Simulation summary

formula	symmetry	system	functional	remark	result	observed
germanium(II) telluride	-	nanosheet, biaxial in-plane strain ε = +0.5%	HSE03	-	calculated minimum vertical band gap 0.933 eV	-
FeCoNi2	Fm-3m	-	GGA-PBEsol	-	net magnetic moment μ 1.41 μB/atom	-
Mg2SSe	Pmn21	-	GGA-PBE	-	atomic volume 24.9 Å³ per atom	-
CdSiTe2	P-6m2	in the unit cell of CdSiSe2	r²SCAN+rVV10	doubtful	density of states within about 0.2 eV of the Fermi energy 0.143 states/eV per atom	-
tin(II) oxide	Pmn21	applied [001]–[100] shear of +2.25%	DFT-LDA	-	calculated minimum vertical band gap 1.864 eV	unstrained SnO (P4/nmm): smallest direct gap 2.27 eV
orthorhombic tridymite (silicon(IV) oxide)	C2221	-	GLLB-SC	-	m_e* 0.59 m_e	SiO2 (amorphous): electron mass 0.5 m_e (film, tunnelling effective mass, thermally grown thin oxide, Fowler-Nordheim tunnelling)
CsTiSSe	Pmm2	-	SevenNet-0 (machine-learned potential)	without LO-TO splitting	ω_max(Γ) 304 cm⁻¹	-
GaSBr	Pmmn	-	PBE+D3(BJ)	-	softest optical mode frequency at q = 0 (negative if unstable) 13.33 cm⁻¹; average high-frequency dielectric constant 6.374; static refractive index n(0) averaged over directions 2.525	-
vanadium(V) sulfide	I4/mmm	at a pressure of 1.5 GPa	MACE-MPA-0 (machine-learned potential)	-	atomic volume 28.8 Å³ per atom	-
Hf5CuSn3	P63/mcm	[0001] axis strained uniaxially by +2.4%	GGA-PBEsol	-	avg. transverse strain ε_T -0.451 %	-
titanium(IV) oxide	P3121	in the unit cell of SnO2	PBEsol0	-	calculated band gap 5.99 eV	unstrained TiO2 (phase not stated): band gap 3.0 eV (bulk)
SnSiC2	P63mc	-2.4% biaxial (0001) strain at constant perpendicular cell length	WC	-	calculated band gap 0.88 eV	-